Calculated properties

A two-dimensional (2D) nanosheet of trigonal InSSbSe$_{2}$ (P3m1) (thickness 1 layer) was studied in r²SCAN+D3(BJ), where its formation energy from the elements equals -0.46 eV/atom. Within PBEsol, rhombohedral LiNbSe$_{3}$ (R$\bar{3}$) is found to have a formation energy from the elements of -0.81 eV/atom. Within LDA, monoclinic carborundum (Cm) (remark: doubtful: it includes the strain energy of another functional's geometry) is found to have a formation energy from the elements of 0.49 eV/atom. In the lab, SiC (phase not stated) shows a formation enthalpy of -66.98 kJ/mol (298 K). cubic AsPtSb (P2$_{1}$3) was studied in TPSS (remark: doubtful: it includes the strain energy of another functional's geometry), where its formation energy from the elements equals -0.44 eV/atom. Within vdW-DF2, monoclinic NbS$_{5}$V (P2$_{1}$/m) (remark: doubtful: it includes the strain energy of another functional's geometry) is found to have a formation energy from the elements of -0.90 eV/atom. CaHOAt (C2/m) was studied in HSE06, where its formation energy from the elements equals -2.00 eV/atom. Na3LiWO5 (P-1) was studied in WC (remark: doubtful: it includes the strain energy of another functional's geometry), where its formation energy from the elements equals -2.06 eV/atom. Within HSE06, tetragonal FeNi$_{2}$W (P4/mmm) (remark: doubtful: it includes the strain energy of another functional's geometry) is found to have a formation energy from the elements of 0.51 eV/atom. rhombohedral C$_{2}$Nb$_{2}$Ta (R$\bar{3}$m) was studied in PET-OMat-S (machine-learned potential), where its formation energy from the elements equals -0.60 eV/atom. Within optB88-vdW, Ba8CuGa2 (C2/m) (remark: doubtful: it includes the strain energy of another functional's geometry) is found to have a formation energy from the elements of -0.20 eV/atom. Within MACE-MPA-0 (machine-learned potential), hexagonal OSc$_{2}$Zr (P6$_{3}$/mmc) is found to have a formation energy from the elements of -1.54 eV/atom. Within r2SCAN, tetragonal PdRh$_{2}$Zn$_{3}$ (P4/mmm) is found to have a formation energy from the elements of -0.52 eV/atom. Within PBEsol, orthorhombic AlCuHg$_{2}$Se$_{4}$ (Pmn2$_{1}$) is found to have a formation energy from the elements of -0.38 eV/atom. Mg3Y2CuAu (Amm2) was studied in rMS-RPBEl, where its formation energy from the elements equals -0.36 eV/atom. trigonal HfSeTe (P$\bar{3}$m1) was studied in r²SCAN+D3(BJ), where its formation energy from the elements equals -1.27 eV/atom. PtGeS2Se (C2/m) was studied in LDA, where its formation energy from the elements equals -0.39 eV/atom. Within PET-OMat-S (machine-learned potential), monoclinic GeS$_{5}$Sc$_{5}$ (C2/m) is found to have a formation energy from the elements of -1.74 eV/atom. Within PBEsol, La2YIn3S6 (C2/m) is found to have a formation energy from the elements of -1.41 eV/atom. A sheet of Zr3TaTe8 (R-3m) (1 layer) was studied in optPBE-vdW (remark: doubtful: it includes the strain energy of another functional's geometry), where its formation energy from the elements equals -0.65 eV/atom. Within HSE06, tetragonal Co$_{5}$Fe$_{7}$NiPd (P4mm) (remark: doubtful: the cell isn't fully relaxed) is found to have a formation energy from the elements of -0.37 eV/atom. Within TPSS, tetragonal Nb$_{2}$Rh$_{9}$Zn (P4/mmm) (remark: doubtful: it includes the strain energy of another functional's geometry) is found to have a formation energy from the elements of -0.39 eV/atom. trigonal As$_{4}$Cu$_{2}$Mg$_{2}$Sr$_{3}$ (P$\bar{3}$m1) was studied in r2SCAN, where its formation energy from the elements equals -1.04 eV/atom. Within r2SCAN, orthorhombic Cd$_{4}$OS$_{3}$ (Pmn2$_{1}$) is found to have a formation energy from the elements of -0.88 eV/atom. Within HSE06, triclinic C$_{6}$Ge$_{2}$Si$_{3}$Sn (P1) (remark: doubtful: it includes the strain energy of another functional's geometry) is found to have a formation energy from the elements of 0.54 eV/atom.